PW6B95-D3(BJ)//ωB97X-D3(BJ) gives the reactant complex (RC) for the ligand-exchange reaction InH₂(CH₃) + BH₃ → InH₃ + BH₂CH₃ in the gas phase (singlet spin state) (remark: not checked against measurements) a ΔH(298 K) relative to separated reactants of -146.0 kJ/mol.
optB88-vdW//rev-vdW-DF2 predicts that the reaction SiCl₃* → SiCl₂* + Cl* on Ni-terminated δ-Ni₂Si(100) (axes b < a < c) precovered with 5.7 SiCl per nm² (supercell area of 1.05 nm²) (remark: the same calculation in rev-vdW-DF2 missed its lab check on clean surfaces' barriers; the layer rearranges into a higher form than its reference, and a lower one may exist) has an activation energy from the adsorbed reactant of 0.09 eV, a reverse activation energy relative to the separately adsorbed products of 0.72 eV and a TS energy shift, covered minus clean surface, gas-referenced of 0.99 eV.
HSE06-D3(BJ) on r2SCAN+rVV10 geometries predicts that one O atom on freestanding h-BN monolayer with a 6-atom vacancy cluster (one hexagon) (in its as-landed position) has a calculated gap between the highest occupied and lowest unoccupied states at Γ for a sheet supercell of 66 atoms of 3.12 eV.
r2SCAN-D4//ωB97X-D3(BJ) (ωB97X-V for some structures) gives the gas-phase ligand exchange RuCl4 + Al(C2H5)3 → Ru(C2H5)Cl3 + Al(C2H5)2Cl (remark: not checked against measurements; a ground state's spin is unsure; part of the path wasn't followed, so the barrier may be higher) an activation enthalpy ΔH‡ at 298 K relative to separated reactants (singlet pathway) of -38.3 kJ/mol.
HSE06 hybrid DFT predicts that interstitial O near the interface of amorphous SiO2 on amorphous InGaZnO4 (4.7 Å into the amorphous InGaZnO4 from interface 1, bonded to 1 In + 1 O + 1 Zn at charge +2, bonded to 1 Ga + 1 In + 1 Zn at charge -2) (remark: one site in one model; a metastable level; not converged with the cell's size; this method missed its lab check; includes rebonding) has an unrelaxed trap level (-1 → -2, initial-state geometry) above the valence band top of amorphous InGaZnO₄ of 3.08 eV, a reorganisation energy released in charge state -2 after vertical charge transition from -1 of 1.76 eV and a total mass-weighted displacement, -1/-2 of 8.0 amu^½ Å.
harmonic transition-state theory on r2SCAN+rVV10//rev-vdW-DF2 predicts that the reaction Ru(chd)(CO)3* → Ru(chd)(CO)2* + CO* on Ru(10-15) precovered with 1.2 chd per nm² (1.69 nm² cell, chd: 1,3-cyclohexadiene) (remark: the same calculation in rev-vdW-DF2 missed its lab check on clean surfaces' barriers; may be too fast, as any rise to the separated fragments isn't counted) has a log10 of the reactive sticking probability at 300 °C, assuming no blocking by the layer of 0.0.
HISS gives Hg on Al's site in alpha-Al2O3 (space group R-3c) (net spin 1 μB at charge +2 and 2 μB at charge +1) (remark: this method missed its lab check) a double donor level (2+/+) above E_v of 0.69 eV and a double donor level (2+/+) below E_c of 8.76 eV.
RPBE ΔSCF on r2SCAN+rVV10 geometries gives a Cl atom (in Cl2Nb; bonded to Nb, and to Mo of the surface; one of 2 alike) of reacted NbCl5 (split into Cl2Nb (on Mo) and 3 × Cl (on Mo)) on bare Mo(110) (coverage 0.89 per nm²) (remark: its lab check passed, but had no case like this; other products may be lower) a Cl 2p3/2 BE (vs. E_F, one-point calibration to experiment) of 199.02 eV.